Computed values

Au3Sr2 (Cmcm) | SG4 (remark: doubtful: it includes the strain energy of another functional's geometry) | formation energy from the elements -0.60 eV atom⁻¹
ordered K0.5Na0.5RuO3 (C2/c) | r2SCAN (remark: not the ground state; doubtful) | effective mass of electrons 4.40 m_e
CrB-type YSi, point defect As_Si, 1 in 16 | SevenNet-l3i5 (machine-learned potential) | substitutional energy -0.66 eV
K4HClBr2 (P2/m), point defect O_Cl, 1 in 4 | HISS (remark: doubtful: differences from other cells or methods may come from unequal k-meshes, smearings or other settings) | maximum local spin moment 0.968 μ_B
Ga2Te5 (C2/m) | BEEF-vdW | effective mass of electrons 0.39 m_e
Ag2SrSeTe (P3m1) | revTPSS (remark: doubtful: it includes the strain energy of another functional's geometry) | formation energy from the elements -0.76 eV atom⁻¹
ordered K2AuP0.5Sb0.5 (Amm2) | MACE-MPA-0 (machine-learned potential) | volume per atom 32.2 Å3/atom
VSbO5 (C2/c), point defect Va_V×, 28-atom cell | HSE12 | calculated largest spacing between adjacent energy levels near the Fermi level 3.651 eV | calculated HOMO-LUMO gap 3.651 eV | total magnetic moment per cell 3 μ_B | maximum local spin moment 0.857 μ_B
PdP3 (Im-3), point defect B_P, 1 in 24 | PBEsol | substitutional energy 1.14 eV
In2Zr6N (Fm-3m) | PET-OMAD-S (machine-learned potential) | Voigt–Reuss–Hill shear modulus 41.85 GPa | Hill Young's modulus EH 111.9 GPa | elastic constant C11 153.0 GPa | elastic constant C12 94.78 GPa | elastic constant C44 53.40 GPa | Poisson's ratio (Hill) 0.337
ordered Ge0.5Si0.5O2 (P-42_1m), point defect Ge_Si×, 24-atom cell | B3LYP | calculated largest spacing between adjacent energy levels near the Fermi level 5.382 eV | calculated HOMO-LUMO gap 5.382 eV
InCuSrSe3 (P2_1/m) | PET-MAD-S 1.6+D3(BJ) (machine-learned potential) (remark: without LO-TO splitting) | highest-frequency Γ mode without LO–TO splitting 200 cm^-1
AlNiRhMn (110) surface (F-43m), 4.1 Å film | r2SCAN | electronic DOS in a window of about ±0.2 eV centered on the Fermi energy 0.426 states/eV per atom | spin polarization P close to the Fermi level 9.86 % | maximum local spin moment 3.999 μ_B
Zr2O2TeS (Imma) | HSE06+D3 | S–neighbour distance averaged over the 12 closest atoms 3.118 Å
Sn3In5 (P4/mmm) | vdW-DF (remark: doubtful: it includes the strain energy of another functional's geometry) | formation energy from the elements 0.11 eV atom⁻¹
CrHfSi (Pnma) | MACE-MPA-0 (machine-learned potential) (remark: doubtful: it relaxed to a cell whose proportions differ from the given one's by over 8%) | volume per atom 15.3 Å3/atom